Simulation summary

crystal  case  method  remark  result
amorphous GeSe  reaction Ge-Se + NH3 → Ge-NH2 + H-Se of one molecule with one Ge-Se bond, mean over 3 typical bonds  r²SCAN+rVV10  barely checked against measurements; a learned potential made the glass; probably about 0.2 eV too low, to judge by coupled cluster on molecules; many such bonds gave no path; at some sites the attacked bond doesn't fully break; a higher saddle may lie on the way; at some sites a higher saddle may lie on the way  E(TS) − E(free molecule) − E(empty glass) 1.68 eV
a-Si:H supercell of composition H12Si108 (hydrogen atomic fraction 10%)  reaction Si-H + CH3OH → Si-OCH3 + H2 of one molecule with one Si-H bond, at one 1.5 Å bond picked for a low transition state, with the attacked Si bonded to H at 1.50, Si at 2.35, Si at 2.45 and Si at 2.49 Å, and the leaving H to 1 Si  rev-vdW-DF2 on r²SCAN+rVV10 geometries  barely checked against measurements; a learned potential made the glass; other bonds change too; some cells of the glass have a lower form; probably about 0.2 eV too low, to judge by coupled cluster on molecules; counted from a lower form of the glass  E(TS) − E(free molecule) − E(empty glass) 1.12 eV
silicon-rich hydrogenated amorphous silicon nitride (SiN:H) with 13% H (modelled as Si52N56H16)  reaction Si-H + H2 → Si-H + H2 of one molecule with one Si-H bond, at one 1.48 Å bond picked for a low product, with the attacked Si bonded to 2 H and 2 N, and the leaving H to 1 Si  rev-vdW-DF2 on r²SCAN+rVV10 geometries  barely checked against measurements; the glass is a bond-switching model; other bonds change too; probably about 0.2 eV too low, to judge by coupled cluster on molecules  E(TS) − E(free molecule) − E(empty glass) 2.51 eV; barrier height from the molecule's lowest-energy configuration adjacent to the bond 2.52 eV
glassy Al2SiO5  reaction Al-O + HCl → Al-Cl + H-O of one molecule with one Al-O bond, mean over 2 typical bonds  rev-vdW-DF2 on r²SCAN+rVV10 geometries  barely checked against measurements; a learned potential made the glass; probably about 0.2 eV too low, to judge by coupled cluster on molecules; the search is unsure in glasses with a metal; many such bonds gave no path; the molecule may have easier ways to react; at some sites the attacked bond doesn't fully break; at some sites a higher saddle may lie on the way  E(TS) − E(free molecule) − E(empty glass) 2.96 eV